Calculated properties

pristine Cu(111), Cl atom (bonded to 3 Cu of the surface) of reacted SiCl4 (split into Cl3Si (on Cu) and Cl (on Cu)), areal coverage of 1.14 per square nanometer by r2SCAN ΔSCF on r2SCAN+rVV10 geometries (remark: not checked against measurements; other products may be lower) -> chemical shift of the chlorine 2p3/2 binding energy relative to chlorine bonded to silicon in SiCl4 vapour, corrected by adding the work function of the adsorbate-free surface -3.55 eV, Cl 2p3/2 initial-state shift vs. Si-bound Cl in SiCl4(g), adsorbate-free surface work function added -0.25 eV, core-hole screening part of the Cl 2p3/2 CLS relative to Cl bonded to Si in an isolated SiCl4 molecule, with the pre-adsorption surface work function added to the binding energy -3.30 eV